DFT results

| Compound | System | Theory | Remark | Static permittivity along a | Static permittivity along b | Static permittivity along c |
|---|---|---|---|---|---|---|
| perovskite BiAlO3 | stress-free, space group R3c, pseudocubic axes a ≤ b ≤ c, single domain at 0 K and fixed strain | DFT-PBEsol | not checked against measurements; the cell is polar, so this may be a frozen ferroelectric's response | 53.7 | 53.9 | 53.9 |
| RP Ca<sub>4</sub>Zr<sub>3</sub>O<sub>10</sub> | stress-free, space group P21/c, the ideal Ruddlesden-Popper cell's axes a ≤ b, single domain at 0 K and fixed strain | DFT-PBEsol | the Ruddlesden-Popper cell can't hold tilts that may lower it | 28.3 | 28.3 | 24.8 |